With DD-PBE0 on HSE06 geometries, we obtain for a Mg-for-Si substitution in zinc-blende silicon carbide (3C polytype, charge -1, spin 1/2, about C3v symmetry, nucleus: Si with 4 C at 1.88 to 1.89 Å, 3.38 Å from the atom with the most spin, mean of 3 alike) (remark: the isotropic part lacks core polarization) a Fermi-contact hyperfine coupling a for silicon-29 of 3.20 MHz and a ²⁹Si dipolar hyperfine coupling T (A∥ = a_iso + 2T) of -0.31 MHz.

With rev-vdW-DF2, we obtain for gaseous Os(tmeda)(acac)2 (from the crystal with space group P-1, 2 formula units per primitive cell, hypothetical packing copied from the Ru analogue) a μ of 4.63 D, a ⟨Os–O⟩ of 2.036 Å and a ⟨Os–N⟩ of 2.160 Å.

With r2SCAN+rVV10, we obtain for a single Pd adatom on bare GaAs(110) (remark: this method missed its lab check on metal adatoms; it lies within the top layers, so is no ordinary adatom) an adsorption energy referenced to the isolated gas-phase atom (negative if bound) of -3.930 eV.

Calculations on a Sr-for-Hf substitution adjacent to a H interstitial defect in ordered Hf0.5Zr0.5O2 (Pc) (an ordered alloy, in its lowest form at each charge) with DD-r2SCAN (remark: not checked against measurements) yield a relaxation volume for q = -3, EF at the VBM of 17.3 Å3, a ΔV_rel (q = -3, EF = EC) of 10.9 Å3, a dΔE_f/dε for (001) in-plane biaxial strain (positive in tension), q = -3, εF = 0 at the VBM of -214 meV/% and a strain derivative of the defect formation energy under uniaxial tension along [100], charge state -3, Fermi level at the VBM of -10 meV/%.

Calculations on Re6 cluster adsorbed on the clean (-111) surface of monoclinic HfO2 (lowest form found, unreacted with the surface) with r2SCAN+rVV10 (remark: this method missed its lab check) yield a ΔE per atom relative to bulk metal of 2.77 eV and a cluster binding energy per atom with respect to atoms in vacuum (> 0 if bound) of 5.19 eV.

With r2SCAN ΔSCF on r2SCAN+rVV10 geometries, we obtain for a Si atom (in C2H6ClSi; bonded to 2 C and Cl, and to Si of the surface) of reacted SiMe2Cl2 (split into C2H6ClSi (on Si and Ti) and Cl (on Ti)) on clean C54-TiSi2(001) slab (coverage 0.64 per nm²) (remark: its lab check passed, but had no case like this; the thin slab distorts; the surface is metastable, as it has a lower form; other products may be lower) a Si 2p3/2 core-level binding energy relative to EF (calibrated against one experimental peak) of 100.89 eV, a XPS chemical shift of Si 2p3/2 from the substrate component of 1.92 eV, a Si 2p3/2 XPS shift due to initial-state effects, measured from the substrate's own peak of 1.07 eV and a final-state contribution to the Si 2p3/2 core-level shift relative to the substrate peak of 0.85 eV.

Calculations on C on a lattice site adjacent to Si on a lattice site in diamond-cubic germanium (at the measured lattice, charge 0, C3v symmetry, local vibrational mode: the 3rd highest of 4, 2-fold degenerate) with DFT-r2SCAN yield a kinetic energy distribution (KED) fraction for the Si atom in the defect of 0.75, a mode KE fraction on one Ge at 2.47 Å from defect Si (max. of 3 values) of 0.06, a fraction of the mode's kinetic energy on a Ge atom 2.47 Å from the defect's Si atom (2nd largest fraction among 3 such atoms) of 0.06, a mode KE fraction on one Ge at 2.47 Å from defect Si (3rd highest of 3 values) of 0.06 and a kinetic energy distribution (KED) fraction for the C atom in the defect of 0.05.

Calculations on a Zn atom (bonded to 4 O at 1.90 to 2.20 Å) in a-Ga-Zn-O (cation ratio Ga:Zn = 1:5) (defect-free, quenched sample 7) with LAK on r2SCAN geometries (remark: such values missed their lab check; a learned potential made the glass) yield a ⁶⁷Zn NMR quadrupolar coupling parameter C_Q of -33.5 MHz.

With HSE06 + one-dimensional multiphonon theory, we obtain for a C-for-O substitution in monoclinic zirconium oxide (on the O site with 4 Zr neighbours at a mean 2.21 Å, net spin 1 μB at charge -1 and 0 μB at charge -2) (remark: one charge is never the lowest (negative U); the host also self-traps holes; from an extrapolated curve; other routes probably dominate; such values missed their lab check badly, and real capture can be far faster) a direct NMP hole capture cross section, 300 K, charge state -2 of 1.8e-24 cm², a direct NMP hole capture cross section, 450 K, charge state -2 of 1.5e-23 cm², a nonradiative hole capture coefficient at 300 K, direct multiphonon emission, for a centre initially in charge state -2 of 1.1e-17 cm³/s and a thermal activation energy of σp near 300 K, hole capture by the defect in charge state -2 of 0.10 eV.

Calculations on the etch step (*O)2SiF2 + HCl(g) → (*O)SiClF2 + *OH (HCl breaking the Si-O back bond; once the site has reacted with 2 HF) on dehydroxylated α-quartz SiO2(0001) with siloxane bridges (1.44 nm² cell) with r2SCAN+rVV10 (remark: one edge is a state of the slab's back) yield a pre-reaction highest occupied energy level of the slab with respect to vacuum of -8.85 eV and a vacuum-aligned LUMO level of the starting slab of -2.51 eV.

Calculations on H2SO5-mediated oxidation of the SiGe model compound Ge(SiH3)3–H at the Ge–H bond in water (3 further explicit waters, etchant at 1 mol/L, its parts already together, one-step oxidation) with ωB97M-V/SMD//B3LYP-D4 (remark: this method missed its lab check; B3LYP-D4 and ωB97M-V disagree, so the saddle may be misplaced; probably too high, as this functional overestimates saddles with a long O-O bond; ωB97M-V's barriers for Ge and SiGe are far above those from measured etch rates) yield a contribution of the gas-phase electronic energy to Δ‡G at T = 25 °C of 86.8 kJ mol⁻¹, a continuum solvation contribution to the Gibbs energy of activation at 25 °C of -1.5 kJ mol⁻¹, a zero-point energy contribution to the Gibbs free energy of activation at 25 °C of -8.8 kJ mol⁻¹, a finite-temperature enthalpy correction to the Gibbs free energy barrier (without ZPVE) at 25 °C of 3.7 kJ mol⁻¹ and a -TΔS term in the Gibbs free energy barrier at 25 °C of 45.4 kJ mol⁻¹.

With DD-RSH-CAM, we obtain for a Ca-for-Cd substitution in wurtzite cadmium selenide an only stable charge state q of 0.00 e.